First-principles data

| compound | symmetry | method | remark | mixing energy relative to K2Ga3 and Na2Ga3 in the I4/mmm structure [meV per atom] |
|---|---|---|---|---|
| ordered K1.5Na0.5Ga3 | I4mm | r2SCAN | doubtful: the cell and its end members may not have kept one structure | 10.47 |